Computed values

With r2SCAN-L, we obtain for RbKCdO₂ (space group I4mm) an electron band mass of 0.69 m_e.

With HISS+SOC, we obtain for the (11-20) surface of HgAlSCl (space group P3m1) (3.6 Å film) a valence band maximum below the vacuum level of 5.94 eV.

Calculations on Pt₄ZnAu₃ (space group Fmm2) with r2SCAN+SOC yield an average DOS within approximately ±0.4 eV of the Fermi level of 0.621 states/eV per atom and a mixing energy relative to PtZn and PtAu in the Pmmn structure of -12.81 meV/atom.

With PBEsol, we obtain for a neutral vanadium vacancy (Vac_V) (site 4 of 5) in V₁₂Pt₃As (space group Pmmm) (32-atom cell) an average DOS within approximately ±0.4 eV of the Fermi level of 1.129 states/eV per atom.

With LDA, we obtain for Ni₃Au₂In₂ (space group R3̄m) a calculated bandgap energy of 0.00 eV.

With r2SCAN, we obtain for Lu₃Sc₃Al₂N (space group Fmm2) an average Lu nearest-neighbor distance of 2.291 Å.

With r2SCAN+SOC, we obtain for the CsYCdBr₆(112̄0) surface (space group P312) (10.7 Å film) (remark: doubtful: it includes the strain energy of another functional's geometry) a surface energy per unit area of 0.19 J/m^2.

Calculations on the orthorhombic Ti₃Sn(110) surface (15.0 Å film) with r2SCAN yield an average DOS within approximately ±0.2 eV of the Fermi level of 1.093 states/eV per atom.